Computed values

the reaction CH2CHCHCHCHCHCC* → CHCHCHCHCHCHCC* + H* on Cu(111)
functional: harmonic transition-state theory on r²SCAN+rVV10//rev-vdW-DF2
remark: the same calculation in rev-vdW-DF2 missed its lab check on barriers
log10 of the forward rate constant in s⁻¹ (200 °C): 2.3
log10 of the forward rate constant in s⁻¹ (300 °C): 4.1
log10 of the forward rate constant in s⁻¹ (400 °C): 5.3
log10 of the backward rate constant in s⁻¹ (300 °C, per site at unit coverages): 5.9

(2,4-dimethylpentadienyl)(ethylcyclopentadienyl)ruthenium adsorbed on amorphous HfO2 with 6.7 OH per nm², 0.84 intact molecules per nm²
functional: r²SCAN+rVV10
remark: not checked against measurements; one small patch, and a learned potential made the glass
adsorption energy (negative if bound): -1.43 eV

a-SiO2 with an OH site density of 4.1 sites/nm², reaction O-H* + Hf(NMe2)4 → O-Hf(NMe2)3* + HNMe2 (Hf(NMe2)4 = tetrakis(dimethylamido)hafnium) at a full inhibitor layer of 1,3-diisopropylimidazol-2-ylidene (bound by IiPr + H* → C9H17N2*; 0.7 per nm²), 10 Pa gas pressure, 1.45 nm² cell
functional: transition-state theory on rev-vdW-DF2//r²SCAN+rVV10
remark: not checked against measurements; from a constrained structure, not a true saddle; one patch of a glass that a learned potential made; the slab has a lower form; with estimated vibrations
log10 of the net rate per site in s⁻¹, ignoring competing reactions (150 °C): 4.1
log10 of the net rate per site in s⁻¹, ignoring competing reactions (250 °C): 3.5
log10 of the net rate per site in s⁻¹, ignoring competing reactions (350 °C): 2.2

amorphous InGaZnO4, Ga atom (bonded to 4 O; 3.00 Å from the defect) at an O vacancy holding one H (charge +1; as H on metal; the missing O was bonded to 2 In, 1 Ga and 1 Zn; nearest metals In at 2.0 Å, Zn at 2.1 Å, Ga at 2.2 Å, In at 2.8 Å and Zn at 3.2 Å)
functional: r²SCAN
remark: not checked against measurements; a learned potential made the glass; without the cell's charged background, about 0.2 eV higher per unit of positive charge; with the core hole its sign may differ
initial-state Ga 1s binding-energy shift (relative to its element's mean in the defect-free film): 0.04 eV
initial-state Ga 1s binding-energy shift (relative to the same atom without the defect): 0.10 eV

beta-Ga2O3 (C2/m), interstitial Co
functional: DD-RSH-CAM
remark: a lower state may be missing; less sure for a partly filled d or f shell; an unsure finite-size correction; the carriers may be the host's own; a charge may not be stable; the host's gap may be too wide; this method missed its lab check
transition level above valence band (+5/+3): 0.73 eV
transition level below conduction band (+5/+3): 5.02 eV

amorphous Ga-Zn mixed oxide with a molar Ga-to-Zn ratio of 2:1, Ga atom (with a share of the trapped electrons; neighbours O at 1.87, 1.89 and 1.97 Å; nearest metal Ga at 2.38 Å; 3.97 Å from the defect) at interstitial H (charge -1; as a hydroxyl; nearest metals Ga at 2.4 Å, Ga at 2.4 Å, Ga at 2.5 Å, Ga at 2.5 Å and Ga at 2.6 Å)
functional: LAK ΔSCF on r²SCAN geometries
remark: not checked against measurements; a learned potential made the glass; metals trap two of the electrons, and in HSE06 such forms are almost never as stable as charge +1; without the cell's charged background, about 0.2 eV higher per unit of positive charge
core-level Ga 2p binding-energy shift (relative to its element's mean in the defect-free film): -0.43 eV

Pd2Si (P-62m), point defect V_Si, site with mult. 2, site symm. -6..
functional: RPBE + dilute-defect thermodynamics with r²SCAN vibrations
remark: the same calculation in r2SCAN missed its lab check on diffusion in compounds; the vibrations may not be converged with the k-points; the crystal distorts easily, so it may depend on the cell; may be far off, as the crystal is nearly unstable
log10 of the equilibrium concentration per lattice site at 400 °C (stoichiometric crystal): -8.9
log10 of the equilibrium concentration per lattice site at 400 °C (0.2 at.% excess Pd): -3.7
log10 of the equilibrium concentration per lattice site at 400 °C (0.2 at.% excess Si): -15.0

gaseous ZnH(NMe2), name: (dimethylamido)hydridozinc
functional: ωB97X-D3(BJ)
zero-point energy: 2.400 eV

CH3CH2CH3(a) → CH3CH2CH2(a) + H(a) on the Si-terminated (10-12) face of TaSi2
functional: harmonic transition-state theory on RPBE//rev-vdW-DF2
remark: the reactant is unbound in this method, so this means little
log10 of the forward rate constant in s⁻¹ (200 °C): -3.6
log10 of the forward rate constant in s⁻¹ (300 °C): -1.0
log10 of the forward rate constant in s⁻¹ (400 °C): 0.8

amorphous In-Ga oxide (In:Ga = 1:1), O atom (bonded to 1 In and 3 Ga at 1.90 to 2.16 Å), defect-free, quenched sample 3
functional: LAK on r²SCAN geometries
remark: such values missed their lab check; a learned potential made the glass
quadrupole coupling C_Q of ¹⁷O: 1.98 MHz

an isolated pair of neutral Ti and I atoms, lowest electronic state found, head-on collision, by centre-of-mass energy
functional: scalar-relativistic PBE0
remark: not checked against measurements
distance of closest approach (at 1 eV): 1.961 Å
distance of closest approach (at 3 eV): 1.874 Å
distance of closest approach (at 10 eV): 1.691 Å
distance of closest approach (at 30 eV): 1.452 Å
distance of closest approach (at 100 eV): 1.146 Å
distance of closest approach (at 300 eV): 0.870 Å

bond scission of adsorbed CH3CH2CH2CH3 that gives CH3CH2CH2CH2* and H* on iridium (211)
functional: RPBE//rev-vdW-DF2
energy of the transition state relative to the gas-phase reactant: 0.72 eV

amorphous WO3 with an OH density of 4.1 nm⁻², as a model of native W oxide, reaction [C2H5O]* + MoO2Cl2 → Cl* + [C2H5O]MoO2Cl at a full inhibitor layer of ethanol (bound by EtOH + OH* → C2H5O* + H2O; 3.4 per nm²), 1.46 nm² periodic slab model
functional: HSE06-D3(BJ)//r²SCAN+rVV10
remark: not checked against measurements; from a constrained structure, not a true saddle; one patch of a glass that a learned potential made; the products lie above the transition state
transition-state energy (relative to the separated reactants): 0.84 eV

β-Si3N4, V_N–O_N pair, charge 0, C1 but nearly Cs symmetry, atom: the defect's O, with 2 Si as neighbours
functional: RPBE at r²SCAN's lattice
single-atom (Einstein) wavenumber (stiffest axis, with all other atoms held): 796 cm-1

gas-phase reaction GaH2(OiPr) → GaH3 + Me2CO
functional: ωB97M(2)//PBE0-D3(BJ)
remark: not checked against measurements; the saddle lies below the separated products
activation enthalpy at 298 K (one step): 114.3 kJ/mol

AlN(10-10) surface terminated by one NH2 per top-layer Al and one H per top-layer N, reaction N-H* + ZrCp(NMe2)3 → N-Zr(C5H5)(NMe2)2* + HNMe2 (first ligand exchange), 0.93 nm² simulation cell
functional: ωB97M-V//r²SCAN+rVV10
remark: not checked against measurements; includes a rearrangement after desorption
desorption energy of the gaseous product: -0.17 eV

gas-phase dissociative electron attachment e⁻ + GaMe2(NHtBu) → GaMe(NHtBu)⁻ + CH3
functional: PBE0-D3(BJ)//ωB97X-D3(BJ)
remark: not checked against measurements
thermochemical threshold energy at 0 K: 2.00 eV

the reaction Ta(N(CH3)2)2N* → Ta(N(CH3)2)2* + N* on N-terminated ε-TaN(10-11)
functional: optB88-vdW//rev-vdW-DF2
remark: this method puts whole depositions too far uphill
reaction energy (each species adsorbed separately): 1.32 eV

amorphous In-Ga-Zn oxide (In:Ga:Zn = 2:1:2), Ga atom (bonded to 5 O at 1.84 to 2.12 Å), defect-free, quenched sample 1
functional: LAK on r²SCAN geometries
remark: such values missed their lab check; a learned potential made the glass
quadrupole coupling C_Q of ⁷¹Ga: 18.4 MHz

GaN, point defect Li_Ga, total magnetic moment 3 μB for q = +1 and 2 μB for q = 0
functional: DD-r²SCAN
remark: the same atoms are lower as another defect; the spin is unsure; the carrier changes its orbital on the way; from an extrapolated curve; such barriers missed their lab check, and real ones can be far lower
classical capture barrier from the configuration-coordinate curves (hole capture at charge 0): 0.03 eV
Marcus capture barrier (hole capture at charge 0): 0.03 eV

rhombohedral LaAlO3 (R-3c), B migration by the interstitial mechanism, path: the lowest for long-range travel within one plane, charge +3
functional: r²SCAN
remark: rough, as the host's stress is far from linear; a rival form or path lies close; depends on the cell's size; not checked against measurements
lowest principal value of the saddle's elastic dipole less the ground state's orientation average (positive if it expands the crystal): -11.3 eV
middle principal value of the saddle's elastic dipole less the ground state's orientation average (positive if it expands the crystal): 3.1 eV
highest principal value of the saddle's elastic dipole less the ground state's orientation average (positive if it expands the crystal): 23.9 eV

C6H8NO6⁻ in aqueous solution, singlet, protonated at amine N and carboxyl O; ligand, in any protonation state: nitrilotriacetate
functional: B3LYP-D4/C-PCM with no outer waters
O-H bond length of the most positive H: 0.977 Å
zero-point energy: 405.1 kJ/mol

amorphous In-Ga-Zn-O (In:Ga:Zn = 3:1:2), O atom (bonded to 3 In; to 3 In and 1 Zn without the defect; 2.51 Å from the defect) at an O vacancy (charge 0; the missing O was bonded to 2 In and 1 Ga; nearest metals Ga at 1.5 Å, In at 1.8 Å, In at 2.5 Å, Ga at 3.4 Å and Zn at 3.5 Å)
functional: HSE06 on r²SCAN geometries
remark: such values missed their lab check; a learned potential made the glass
quadrupole coupling C_Q of ¹⁷O: 3.68 MHz

the reaction Mo(CH2CHCH2)Cp(CO)2* → Mo(CH2CHCH)Cp(CO)2* + H* on Mo(110) precovered with 1.7 (Cp) per nm², 1.75 nm² cell
functional: harmonic transition-state theory on RPBE//rev-vdW-DF2
remark: an adsorbed state may be short-lived; no saddle, as the path falls straight to the products; may be too fast, as any rise to the separated fragments isn't counted
log10 of the forward rate constant in s⁻¹ (200 °C): 13.0
log10 of the forward rate constant in s⁻¹ (300 °C): 13.1
log10 of the forward rate constant in s⁻¹ (400 °C): 13.1

the gas-phase dissociative electron attachment e⁻ + Se(NMe2)(OH) → Se(OH)⁻ + NMe2
functional: CCSD(T)//ωB97X-D3(BJ)
remark: not checked against measurements
thermochemical threshold energy at 0 K: 0.54 eV

gaseous Se(NH2)2⁻, doublet, anion of: diamidoselenium
functional: ωB97X-D3(BJ)
remark: the ion is at best metastable
Hirshfeld charge on the Se atom: -0.32 e
Hirshfeld charge on each amido ligand: -0.34 e
Hirshfeld spin population on the Se atom: 0.46
Hirshfeld spin population on each amido ligand: 0.27

180° polarization domain wall on the (100) plane of orthorhombic ZrO2 (space group No. 29, Pca2_1), with the tetragonal pattern kept and the polar layers in register
functional: HSE06 on r²SCAN+rVV10 geometries
remark: not checked against measurements
wall energy: 167 mJ/m²
barrier for the whole wall to move one step (with oxygen staying in its cation tetrahedron): 74.0 mJ/m²

aqueous oxidation of the Si-Si bond of SiH(GeH3)(SiH3)-SiH3 (a cluster model of SiGe) by HO2⁻, stepwise oxidation mechanism, 3 additional explicit waters, etchant concentration 1 mol/L
functional: ωB97M-V/C-PCM//B3LYP-D4
remark: this method missed its lab check; the change with temperature is unreliable
log10 of the Eyring rate per bond in s⁻¹ (80 °C, 1 mol/L of etchant): 5.5

gas-phase reaction Mo(OMe)5 → Mo(OMe)4 + OMe
functional: ωB97M-V//PBE0-D3(BJ)
remark: not checked against measurements; a ground state's spin is unsure
bond dissociation enthalpy at 298 K: 288.3 kJ/mol
Gibbs energy of reaction at 298 K and 1 bar: 240 kJ/mol
Gibbs energy of reaction at 500 K and 1 bar: 208 kJ/mol
Gibbs energy of reaction at 700 K and 1 bar: 178 kJ/mol

dissociation of adsorbed AlI3 into adsorbed AlI2 and I on the Al/Rh-terminated RhAl(110) surface
functional: harmonic transition-state theory on rev-vdW-DF2
remark: this method missed its lab check on barriers; it probably has a faster way to split; no saddle, as the path falls straight to the products
log10 of the forward rate constant in s⁻¹ (200 °C): 12.9
log10 of the forward rate constant in s⁻¹ (300 °C): 12.8
log10 of the forward rate constant in s⁻¹ (400 °C): 12.6
log10 of the reaction probability per collision from the gas (300 °C): 0.0

a-SiOC with 9% C and no H, with a single Al interstitial, mean of per-cell minimum-energy sites
functional: DD-PBE0 on r²SCAN geometries
remark: not checked against measurements; the glass is a bond-switching model
transition level above valence band (+3/+1): 2.98 eV
transition level above valence band (+1/0): 4.57 eV

threefold-coordinated N with a dangling bond (bonded to three Ga) near the SiO2/GaN(1-100) interface, at a depth of 1.0 Å in the GaN from interface 1
functional: HISS
remark: one site in one model; the same calculation in HSE06 failed its lab check on Si and SiC
transition level above valence band of GaN (0/-1): 1.90 eV